Compound & Space group & Method & E$_{coh}$ (RPA) [eV per atom] \\
\hline
Sr2Sn2Te & R-3m & the RPA on formation and cohesion (on r2SCAN's orbitals) & 3.53 \\